La7YCo3 (space group P3), neutral La vacancy (site 2 of 3), 33-atom cell, from the pure elements
functional: PBEsol
defect formation enthalpy ΔHf: 1.38 eV

Co3Cu2Al8 (space group Cmmm), (110) surface, 13.1 Å film
functional: PBEsol
surface energy: 1.56 J/m^2

BaIrNiSi₂ (space group I-4m2), (1 0 0)-oriented surface, 6.0 Å thick film
functional: r²SCAN
electron work function: 3.24 eV

Mo₃Rh₅ (space group Amm2)
functional: optB88-vdW
N(E) within ~0.4 eV of EF: 0.784 states/eV per atom

Sn₂Ge₁₁Si₃ (space group Pm), neutral Si vacancy defect (VSi) (next to 1 Ge, 1 Si and 2 Sn), supercell of 32 atoms
functional: HSE06
calculated occupied-unoccupied gap: 0.000 eV

metallic silver, Nb substitutional (NbAg), substitution level 1/27
functional: MACE-MPA-0 (machine-learned potential)
substitution energy E_sub: 1.65 eV

Mg₂Ga₂S₂Se₃ (space group P-3m1), 2D sheet, layer count 1
functional: TM
ionization energy: 4.99 eV

MgTi (space group P4/nmm)
functional: PBEsol
formation enthalpy: 0.03 eV atom⁻¹

CsCl₂ (space group I4/mmm), neutral Ar at an interstitial site (Arᵢ), supercell of 30 atoms
functional: GW (G0W0 from r2SCAN)
calculated largest spacing between adjacent energy levels near the Fermi level: 4.964 eV
calculated occupied-unoccupied gap: 4.964 eV

Pb₃CdTe₄ (space group Cmmm)
functional: PET-OMAD-S (machine-learned potential)
cell volume per atom: 31.8 A^3/atom

V₃Mo₅N₈ (space group P2/m), neutral N vacancy defect (Va(N)) (site 2 of 4), supercell of 32 atoms
functional: HSE03
N(E) within ~0.4 eV of EF: 0.317 states/eV per atom

Ba₂ZrMnO₆ (space group Fm-3m)
functional: DD-RSH-CAM
remark: not the ground state
magnetization M: 0.30 μB/atom